Simulation summary

formula	space group	system	method	remark	result
monoclinic hafnium(IV) oxide	P21/c	Ca_Hf–Vac_O complex, most favourable atomic arrangement for each defect charge	DD-r²SCAN	its two charges lie on unlike sites or axes; not checked against measurements	transition level above valence band (-1/-2) 5.48 eV; pressure coefficient of the transition level's height above the valence band (-1/-2) 5 meV/GPa; pressure coefficient of the transition level's depth below the conduction band (-1/-2) 3 meV/GPa
bixbyite yttrium sesquioxide	-	Hf_Y–N_O complex, charge -1, spin 1/2, on the Y site with 6 O at a mean 2.28 Å, about C1 symmetry, nucleus: O with 4 Y at 2.22 to 2.29 Å, 4.16 Å from the atom with the most spin	PBEsol on HSE06 geometries	-	isotropic ¹⁷O hyperfine coupling a -14.1 MHz; axial ¹⁷O hyperfine coupling b (A∥ = a + 2b) -2.85 MHz; quadrupole coupling eQVzz/h of ¹⁷O -0.88 MHz; net spin on the atom (in its Voronoi cell) 0.058 electrons
the reaction CH3OH* → CH2OH* + H* on Ru(0001) precovered with 5.9 CH3 per nm²	-	1.02 nm² cell	harmonic transition-state theory on r²SCAN+rVV10//rev-vdW-DF2	the same calculation in rev-vdW-DF2 missed its lab check on clean surfaces' barriers; any barrier to entering the layer is left out	log10 of the reaction probability per collision from the gas (300 °C, if the layer doesn't block it) -4.9
α-cristobalite SiO2 (101) with a trimethylsiloxy grafting density of 2.4 nm⁻² and a surface OH density of 2.4 nm⁻²	-	C atom (in a molecule with no bond to the surface; bonded to 3 H and C; C-C 1.53 Å) of intact adsorbed 2,2,6,6-tetramethyl-3,5-heptanedione (enol), surface concentration Γ = 0.61 nm⁻²	r²SCAN ΔSCF on r²SCAN+rVV10 geometries	not checked against measurements; one of several forms of this termination	core-level C 1s binding-energy shift (relative to C bonded to 3 H and C in gaseous Hthd, a mean over 3 such atoms) -0.85 eV; initial-state part of the C 1s shift (relative to C bonded to 3 H and C in gaseous Hthd, a mean over 3 such atoms) -0.05 eV; final-state (screening) part of the C 1s shift (relative to C bonded to 3 H and C in gaseous Hthd, a mean over 3 such atoms) -0.80 eV
Si(100)-(2×1), with one F on each dimer atom	-	one impact of a neutral 50 eV Ar atom, incident at 55° from the normal, on a line that passes 1.84 Å from F 1.5 Å above the top and 1.23 Å from F 1.5 Å above the top, slab at 0 K	r²SCAN+rVV10 on r²SCAN geometries	not checked against measurements; one trajectory, not a mean	lasting energy change (of the relaxed slab and whatever left it, at rest, over the untouched slab and the free projectile) 9.41 eV
4H-SiC	P63mc	interstitial Ta, 4H polytype, charge +2, spin 1/2, about Cs symmetry, nucleus: C with 4 Si at 1.84 to 1.89 Å, 3.96 Å from the atom with the most spin, mean of 2 alike	r²SCAN on HSE06 geometries	-	net spin on the atom (in its Voronoi cell) 0.014 electrons
AlN, layered hexagonal, buckling suppressed by constraint, cation-site dopants Ca (16.7%) and Si (16.7%)	-	pinned to the wurtzite polymorph's (0001) surface mesh, biaxial in-plane strain of -1%, cation disorder from a single Al32Ca8Si8N48 SQS	r²SCAN+rVV10	-	effective coordination number of N 3.1; mean bond length of N 1.815 Å
β-Si3N4(0001) (6.0 NH2/nm², 6.0 NH/nm²)	-	C atom (in C4H12N2Sb; bonded to 3 H and N; one of 4 alike) of the adsorbed product of the step N-H* + Sb(NMe2)3 → N-Sb(NMe2)2* + HNMe2, surface concentration Γ = 0.67 nm⁻²	r²SCAN ΔSCF on r²SCAN+rVV10 geometries	its lab check passed, but had no case like this; the product may have lower forms; less sure, as electrons probably drifted into a level that the hole pulls down	core-level C 1s binding energy (from the vacuum level of the adsorbate-free surface, calibrated to one measured line) 289.73 eV
F absorbed interstitially just under the (100) surface of Rh	-	weakest-bound F at 10.4 atoms/nm² (6/cell), most stable subsurface site at depth ≤ 2.15 Å, others still adsorbed	rev-vdW-DF2	metastable, as a structure with another adatom moved lies lower	vibrational frequency of F in the fixed host (lowest of three modes) 313 cm⁻¹; vibrational frequency of F in the fixed host (middle of three modes) 407 cm⁻¹; vibrational frequency of F in the fixed host (highest of three modes) 420 cm⁻¹
amorphous indium gallium zinc oxide with an atomic ratio of In:Ga:Zn = 4:1:1	-	O atom (bonded to 2 In, 1 Ga and 1 Zn; 3.64 Å from the defect) at an O vacancy holding one H (charge +1; as H on metal; the missing O was bonded to 2 In and 1 Ga; nearest metals Ga at 1.7 Å, In at 2.4 Å, In at 2.6 Å, In at 3.3 Å and In at 3.6 Å)	LAK on r²SCAN geometries	such values missed their lab check; a learned potential made the glass	quadrupole coupling C_Q of ¹⁷O -1.90 MHz
H interstitial in amorphous In-Sn-Zn-O (In:Sn:Zn = 4:1:1)	-	charge +1, hydroxyl O bonded to In at 2.23, 2.25 and 2.29 Å, next O at 2.05 Å from H	r2SCAN meta-GGA	a learned potential made the glass; this method's wavenumbers just missed their lab check	harmonic O-H stretch wavenumber 3598 cm-1; O-H bond length 0.972 Å; Bader charge of H 0.59 e
bare rutile SnO2(110)	-	ordered monolayer of the carboxylic acid C13H26O2 (R-COOH → RCOO* + H*, R = dodecyl, H* on a surface anion)	r²SCAN+rVV10 on rev-vdW-DF2 geometries	not checked against measurements; sensitive to the slab's thickness; a small difference, which magnifies errors; at one density or more, not every molecule is bonded to the surface; at one density or more, protons moved, so the layer isn't quite the equation's product	reaction energy per added molecule (on going from 3.11 to 4.66 per nm², negative if favourable) -1.9 eV
SiCl2OCH(CH3)2* fragmentation step giving CH3CH(CH3)O* + SiCl2* on a Ti5Si3(0001) slab with an Si/Ti mixed termination	-	-	optB88-vdW//rev-vdW-DF2	not checked against measurements; the program warned about an electronic state	reaction energy (each species adsorbed separately) -1.15 eV
the reaction Ru(C6H6)* → Ru(cyclo[CCHCHCHCHCH])* + H* on Al/Ru-terminated RuAl(110)	-	-	rev-vdW-DF2	this method missed its lab check	activation barrier from the adsorbed reactant 0.88 eV
hexagonal gallium mononitride	-	As_N–F_N complex, charge +1, spin 1/2, about C1 symmetry, nucleus: Ga with 2 N at 1.92 Å and 1 As at 2.28 Å, with the most spin	r²SCAN on HSE06 geometries	this charge is never the stable one	quadrupole coupling eQVzz/h of ⁶⁹Ga 35.9 MHz; net spin on the atom (in its Voronoi cell) 0.317 electrons
fluorine substituting for oxygen in amorphous gallium zinc oxide with Ga:Zn = 5:1	-	O site, d(Ga–O) = 1.82, 1.84, 1.95 Å in the defect-free cell, E_F = E_CBM, chemical potentials from ½F2 and ½O2	HSE06 hybrid DFT	a learned potential made the glass; not checked against measurements; one site in one model; may include the glass's own relaxation; includes a lasting rearrangement of the glass	formation energy (charge +1) -0.32 eV
Cd–Te bond oxidation in Cd(OH)(H2O)2-TeH (CdTe cluster model) by aqueous Br2	-	explicit solvation by 3 extra H2O, etchant conc. 1 M, nonconcerted oxidation, alternate mechanism to the lowest found	ωB97M-V/C-PCM//B3LYP-D4	this method missed its lab check; rough, as a constrained structure stands in for a saddle; the vibrations don't confirm a saddle; the metal has fewer neighbors than in many solids, so may react far more easily than its film; the metal may hold too few waters; ωB97M-V's barriers on metals are below measured ones	Gibbs energy barrier at 25 °C (largest rise from the reactants or any minimum reached first) 10.3 kJ/mol
vacant N site near the interface of Si3N4 on both polar faces of Al0.25Ga0.75N	-	3.9 Å deep in Al0.25Ga0.75N, measured from interface 1 (metal-polar (0001) face of Al0.25Ga0.75N against Si3N4), 4 Ga neighbours	TASK	one site in one model; shallow levels aren't counted	stable charge with the Fermi level at the VBM of Al0.25Ga0.75N 3 e; stable charge with the Fermi level at the CBM of Al0.25Ga0.75N -1 e
monoclinic zirconium(IV) oxide	-	C_O–Sc_Zr complex, charge +1, spin 1, on the O site with 3 Zr at a mean 2.09 Å, about C1 symmetry, nucleus: O with 1 Sc at 2.19 Å and 3 Zr at 2.19 to 2.24 Å, 2.68 Å from the atom with the most spin	PBEsol on HSE06 geometries	-	isotropic ¹⁷O hyperfine coupling a -6.72 MHz; axial ¹⁷O hyperfine coupling b (A∥ = a + 2b) -2.36 MHz; quadrupole coupling eQVzz/h of ¹⁷O -0.62 MHz; net spin on the atom (in its Voronoi cell) 0.043 electrons
CO on S's site in free-standing monolayer 1T-SnS2	-	-	HSE06 hybrid DFT	a lower bound, as the guest's own compounds aren't counted; not checked against measurements	formation energy when neutral (Sn-rich, with C from graphite and O from O2 gas) 0.32 eV; formation energy when neutral (S-rich, with C from graphite and O from O2 gas) 1.00 eV
sphalerite (zinc monosulfide)	-	H_i defect, defect charge +1, point group C3v	r2SCAN meta-GGA	-	bond length H-S (at the defect, 64-site cell, one k-point) 1.343 Å; net spin moment 0 μB
cubic carbon	Fd-3m	Sn_C–Vac_C complex, charge +1, spin 1/2, about C2h symmetry, nucleus: C with 3 C at 1.51 to 1.52 Å and 1 Sn at 2.10 Å, 2.85 Å from the atom with the most spin, mean of 4 alike	HSE06 hybrid DFT	-	principal ¹³C hyperfine value (smallest in size) 12.4 MHz; principal ¹³C hyperfine value (middle in size) 12.7 MHz; principal ¹³C hyperfine value (largest in size) 38.5 MHz; core-polarization part of the isotropic ¹³C hyperfine coupling -9.77 MHz
CdTe	F-43m	in uniaxial strain normal to (110), lateral lattice held	r2SCAN meta-GGA	-	longitudinal modulus (at small strain) 63 GPa
gas-phase ligand exchange Al(CH3)2Cl + Si(CH3)3(N(CH3)2) → Al(N(CH3)2)(CH3)2 + SiCl(CH3)3	-	-	PBE0-D3(BJ)//ωB97X-D3(BJ)	not checked against measurements	activation enthalpy at 298 K (from separated reactants, singlet path) 27.2 kJ/mol